Simulation summary

PtPd2Cu (Cmcm, #63) by PBEsol -> mean atomic volume 14.0 A^3/atom
(100) YTaIr2Sb2 surface (Pmn2_1, #31), 11.2 Å film by PBEsol -> surface energy per unit area 1.70 J/m2
GaAl4NAs4 (Cm, #8), Si-on-As substitution (site 1 of 4), 1 in 20 by r²SCAN+SOC (remark: doubtful: it includes the strain energy of another functional's geometry) -> substitutional energy 2.16 eV
AgC4N3 (Ima2, #46), 2D form, 2 layers by LDA -> reciprocal of the direction-averaged inverse hole effective mass 1.381 m_e
Mn3FePt2Ni6 (Pmm2, #25), neutral Ni-site vacancy (site 3 of 3), 24-atom cell by r²SCAN -> density of states within about 0.4 eV of the Fermi energy 0.573 states/eV per atom, spin polarisation in the vicinity of the Fermi level -36.37 %, total magnetic moment per cell 38.36 Bohr magnetons, largest local magnetic moment (spin contribution) 3.923 Bohr magnetons
(11-20) Sc4Cu2ZnAl surface (R-3m, #166), 4.6 Å film by PET-MAD-S 1.6 (machine-learned potential) -> surface energy per unit area 1.40 J/m2
HfZrVTe6 (R3, #146) by HSE06+D3(BJ) -> calculated bandgap energy 0.00 eV
(11-20) CdZn3Te4 surface (R3m, #160), 6.5 Å film by PBEsol -> surface energy per unit area 0.31 J/m2
ZrV2Te6, Bi-on-Te substitution (next to 2 V and 1 Zr) in a sheet, 1 in 18 by r²SCAN -> substitutional energy 1.18 eV
Fe2PtPdNi2 (P4/mmm), (101) surface, 5.1 Å film by HSE06 (remark: doubtful: it includes the strain energy of another functional's geometry) -> surface energy per unit area 1.70 J/m2
MgMn5Se6 (P-62m, #189) by BLYP (remark: doubtful: it includes the strain energy of another functional's geometry) -> heat of formation -0.60 eV per atom
(010) InAl4As2Sb3 surface (Cm, #8), 4.3 Å film by PBEsol -> electron affinity 3.77 eV
Sr2Ni2As2N (C2/m, #12) by PBEsol -> heat of formation -0.71 eV per atom
K2SnBr4 (C2/m, #12) by PBEsol -> mean atomic volume 34.3 A^3/atom
(100) AlBAs2 surface (P-4m2, #115), 16.4 Å film by TASK -> electron affinity 4.08 eV
(110) V2Pd3 surface (I4/mmm, #139), 5.7 Å film by HSE06 (remark: doubtful: it includes the strain energy of another functional's geometry) -> surface energy per unit area 2.01 J/m2
(001) K2MgH4 surface (I4/mmm, #139), 13.4 Å film by r²SCAN+rVV10 (remark: doubtful: it includes the strain energy of another functional's geometry) -> surface energy per unit area 0.21 J/m2
V2MnRu3 (P4/mmm, #123) by PBEsol+DMFT (remark: not the ground state) -> long-time d-shell moment in the paramagnet (maximum over sites) 3.768 Bohr magnetons, largest unscreened (instantaneous) d-shell local moment 3.901 Bohr magnetons
ZrRu3C (Pm-3m), Na substituting for Zr, 1 in 8 by PBEsol -> density of states within about 0.4 eV of the Fermi energy 0.413 states/eV per atom
(001) BaCdO2 surface (Pnma, #62), 11.9 Å film by PBEsol -> surface energy per unit area 0.86 J/m2
Zn6S5Te (C2, #5), neutral S-site vacancy (site 3 of 3), 36-atom cell, from the pure elements by PBEsol -> energy of formation 3.36 eV
SrAu3Si2 (P-1, #2), Sn-on-Si substitution (6-fold site), 1 in 8 by r²SCAN+SOC -> density of states within about 0.4 eV of the Fermi energy 0.345 states/eV per atom
InGa6P2As5 (Imm2, #44), Al-on-Ga substitution (site 5 of 6), 1 in 12 by HSE06 -> calculated max. energy gap near EF 1.430 eV, calculated HOMO-LUMO gap 1.430 eV
Mn2ReCdGe2 (Cccm) by r²SCAN -> density of states within about 0.4 eV of the Fermi energy 0.451 states/eV per atom, spin polarisation in the vicinity of the Fermi level -42.58 %, modulus of rigidity (Hill average) 56.13 GPa, isotropic Young's modulus in the Voigt–Reuss–Hill (VRH) scheme 144.2 GPa, largest local magnetic moment (spin contribution) 3.590 Bohr magnetons, energy of mixing ΔE_mix (reference states: Mn3CdGe2 and Re3CdGe2, both in space group P6/mmm) -37.10 meV atom⁻¹
TaW2SnS8, sheet by HSE12s -> electron work function 6.19 eV
CaMg5Sn6 (C2/m), (010) surface, 21.5 Å film by HSE06 -> density of states within about 0.2 eV of the Fermi energy 0.388 states/eV per atom
Cd4Zn4S5Te3 (P3m1, #156), neutral Zn-site vacancy (next to 3 S and 1 Te), 48-atom cell, from the pure elements by vdW-DF2 (remark: doubtful: it includes the strain energy of another functional's geometry) -> energy of formation 2.51 eV
KCuS (Pnma, #62), I-on-S substitution, 1 in 8 by PBEsol -> substitutional energy 1.79 eV
SrRh2As2 (I4/mmm), (101) surface, 11.4 Å film by r²SCAN+SOC (remark: doubtful: it includes the strain energy of another functional's geometry) -> surface energy per unit area 0.87 J/m2
Ba2CaMgGe2 (Pmc2_1, #26) by PBEsol -> mean atomic volume 29.7 A^3/atom
Ta2WMoC4 (P3m1), neutral Ta-on-W antisite, 32-atom cell by PBEsol -> density of states within about 0.4 eV of the Fermi energy 0.530 states/eV per atom
Sr2In7Ge (P-4m2, #115), neutral native Sr interstitial, 30-atom cell, from the pure elements by SG4 (remark: doubtful: it includes the strain energy of another functional's geometry) -> energy of formation 2.15 eV